First-principles data

Ir4Cu5Pd (space group P2/m)
functional: PET-MAD-S 1.6 (machine-learned potential)
cell volume per atom: 13 Å3/atom

tetragonal CaZnGa2Al (space group I-4m2, no. 119), biaxial ε∥ = +1.5%, (001) plane
functional: BEEF-vdW
computed band gap: 0.0 eV

Mg2Hg2Zn3Te7 (space group R3m)
functional: PET-OMat-S (machine-learned potential)
C44: 13.62 GPa
ν_VRH: 0.318
polycrystalline longitudinal sound velocity: 3.208 km/s
polycrystalline transverse sound velocity: 1.659 km/s
ΘD (elastic): 172.3 K

Fe2Zn2Ge (space group P-3m1)
functional: LAK
magnetic moment per atom: 1.0 μB per atom

monoclinic Ag3SnF7 (space group Cm, no. 8), external pressure of 2 GPa
functional: GGA-PBEsol
cell volume per atom: 14 Å3/atom

CaIr2O6 (space group P-31m)
functional: GGA-PBEsol
remark: doubtful
cell volume per atom: 13 Å3/atom

trigonal BaMg2N2 (space group P-3m1, no. 164)
functional: SevenNet-0 (machine-learned potential)
cell volume per atom: 16 Å3/atom

rhombohedral In4Al3P6As (space group R3m, no. 160)
functional: PET-OMAD-S (machine-learned potential)
remark: without LO-TO splitting
top zone-centre optical mode: 435 cm-1